Computed values

We ran DD-r²SCAN on Cr on Zr's site in monoclinic ZrO2 (P21/c) (in its lowest form at each charge) (remark: not checked against measurements) and found that its Ω_rel for q = -1 with EF at the valence-band maximum is -1.8 Å^3 and its Ω_rel for q = -1 with EF at the conduction-band minimum is -2.1 Å^3.
When the point defect Cd_Al in L12 Al3Sc is calculated with PBEsol (remark: not checked against measurements), the relaxation volume is 5.0 Å^3, the (dE_f/dε_∥)_min over orientations, (001) biaxial strain, tension positive is -55 meV/%, the upper bound over defect orientations of the formation energy change per unit tensile biaxial strain in the (001) plane is -40 meV/%, the rate of change of the formation energy with uniaxial-stress tensile strain along [100], lowest value over orientations is -23 meV/% and the strain derivative of the defect formation energy for uniaxial stress along [100] (tensile strain positive), maximum over defect orientations is -10 meV/%.
We ran r²SCAN on Zn on Hf's site in HfSiO4 (I41/amd) (in its lowest form at each charge) (remark: not checked against measurements) and found that its Ω_rel for q = -2 with EF at the valence-band maximum is 2.3 Å^3, its Ω_rel for q = -2 with EF at the conduction-band minimum is -5.7 Å^3, its biaxial strain coefficient of the formation energy ((001) plane, tensile strain positive) in charge state -2, Fermi energy at the valence-band maximum is 26 meV/% and its formation energy change per unit tensile strain under [100] uniaxial stress, q = -2, EF at the valence band maximum is 12 meV/%.
When the point defect Ag_i in ferroelectric orthorhombic HfO2 (ground-state configuration along the migration path) is calculated with r²SCAN (remark: a rival form or path lies close; not checked against measurements), the relaxation volume ΔV_rel of the 0 charge state is 18.0 Å^3.